{"compound": "amorphous TiO2 with 4.1 OH per nm², carrying the product of O-H* + Ru(PhEt)(Et-chd) → O-Ru(PhEt)(Et-chd·H)*", "system": "reaction Ru(PhEt)(Et-chd·H)* + H2 → RuH(PhEt)* + Et-chd·H2, 1.46 nm² cell", "method": "optB88-vdW//r2SCAN+rVV10", "remark": "not checked against measurements; a higher saddle may lie on the way; a lower path may exist; one patch of a glass that a learned potential made; the precursor's own reaction is doubtful; the saddle may be that of another motion", "activation energy from the adsorbed state [eV]": 1.18, "ΔE‡ relative to the separated reactants [eV]": 1.04}
{"compound": "MIM structure with a monoclinic HfO₂(010) dielectric, TiN(001) electrodes and 3.7 × 10¹⁴ cm⁻² of excess O", "system": "O atom (bonded to 2 Ti at 1.80 to 2.65 Å and 1 Hf at 1.96 Å; bonded to the added Ti; 1.8 Å into the monoclinic HfO2(010) from the electrode's outer plane) at Ti on Hf's site (3.2 Å into the monoclinic HfO2(010) from the electrode's outer plane) in a stack", "method": "r2SCAN", "remark": "one small model of the interface", "topological (Bader) charge of O in the ground state [e]": -1.21, "change in the atom's electron count on creating its core hole, for bands within about 1 eV of the Fermi level": 0.00}
{"compound": "interstitial O in amorphous InGaZnO4 (cooled at 270 K/ps)", "system": "at a site where it rests at charge 0 as a peroxide ion, with O bonded to Ga at 1.98 Å, Ga at 2.12 Å, and O bonded to In at 2.09 Å, In at 2.22 Å", "method": "DD-PBE0", "remark": "a learned potential made the glass; not checked against measurements, and a related check on crystals missed; a single hole may be bound too weakly; one site in one model; a lower form of another sort isn't counted", "effective correlation energy U [eV]": -1.09}
{"compound": "the gas-phase ion-pair formation e⁻ + MeC≡CMe → CH3CC⁻ + CH3⁺ + e⁻", "system": "parent molecule: 2-butyne", "method": "CCSD(T)//ωB97X-D3(BJ)", "remark": "not checked against measurements", "thermochemical threshold Eth(0 K) [eV]": 12.40}
{"compound": "gaseous RhMe3", "system": "name: trimethylrhodium", "method": "ωB97M-V//ωB97X-D3(BJ)", "Rh 4d character of the orbital vacated on vertical ionization [%]": 89, "H 1s character of the orbital vacated on vertical ionization [%]": 5, "RMS radius of the orbital vacated by vertical ionization [angstrom]": 1.2}
{"compound": "a-Si₂N₂O", "system": "reaction Si-N + NH3 → Si-NH2 + H-N of one molecule with one Si-N bond, in the pre-reaction complex at one representative 1.72 Å Si–N bond, attacked Si coordinated by 4 N, leaving N by 3 Si at 118° and 128° to that bond", "method": "r2SCAN+rVV10", "remark": "a learned potential made the glass", "Si(attacked)–N(leaving) distance [angstrom]": 1.76, "Si–N distance (attacked atom to the molecule's N) [angstrom]": 2.10, "distance between the attacking molecule's nitrogen and the transferring hydrogen [angstrom]": 1.02, "distance between the leaving N and the transferred H [angstrom]": 2.80}
{"compound": "cubic ZrP", "system": "after r2SCAN structural relaxation", "method": "r2SCAN+SOC", "ρλ at constant λ [×10⁻¹⁶ Ω m²]": 9.50}
{"compound": "dissociative electron capture by P(SiH₃)₂ in the gas phase giving P(SiH₃) + SiH₃⁻", "method": "r2SCAN-D4//ωB97X-D3(BJ)", "remark": "not checked against measurements", "thermochemical threshold Eth(0 K) [eV]": 1.55}
{"compound": "bare (0001)-oriented cobalt surface", "system": "surface Co atom (bonded to 9 Co, and to 2 F of the adsorbate; 0.1 Å above the adsorbate-free surface's top heavy atom) beside reacted XeF2 (split into Xe (with no bond to the surface) and 2 × F (on Co)), adsorbed at a surface density of 1.19 × 10¹⁴ per cm²", "method": "r2SCAN on r2SCAN+rVV10 geometries", "remark": "other products may be lower", "Q_Bader of Co (ground state) [e]": 0.36, "q_Bader(Co) with the core hole (hole charge included) [e]": 0.20, "m_spin at the Co site (ground state) [μ_B]": 2.03, "Co local magnetic moment (spin part, with core hole) [μ_B]": 0.68}
{"compound": "AlCl₂I* → AlClI* + Cl* on the Al-terminated Al₃Ta(110) surface", "method": "harmonic transition-state theory on rev-vdW-DF2", "remark": "this method missed its lab check on barriers", "200 °C forward rate constant, log10(k/s⁻¹)": 8.0, "300 °C forward rate constant, log10(k/s⁻¹)": 8.8, "400 °C forward rate constant, log10(k/s⁻¹)": 9.5, "log10 of the reverse rate coefficient in s⁻¹ per surface site at 300 °C, for unit coverages of the reacting species": 12.1, "common logarithm of the reaction probability per molecule striking the surface from the gas at 300 °C": 0.0}
{"compound": "one Pd atom on free-standing graphene with a divacancy whose 4 rim atoms are each terminated by one H", "system": "at the first-order saddle point of the penetration path", "method": "r2SCAN+rVV10", "remark": "the spin state depends on the k-mesh", "Hirshfeld atomic spin moment, Pd [μ_B]": 0.00, "net spin moment [μ_B]": 0}
{"compound": "zincblende Si₀.₅Ge₀.₅", "system": "Oᵢ–Fᵢ pair, an ordered alloy, charge -1, atom: F with 1 Si at 1.78 Å, part of the defect", "method": "HSE06 ΔSCF on r2SCAN geometries", "remark": "such values missed their lab check, which had only other elements; one k-point can split like atoms by about 0.3 eV", "F 1s core-level binding energy shift relative to interstitial F in charge state -1 [eV]": 0.41}